Calculated properties

| compound | symmetry | method | computed electronic band gap [eV] |
|---|---|---|---|
| Ge₂Bi₂SeTe₄ | Cm | AM05+SOC | 0.00 |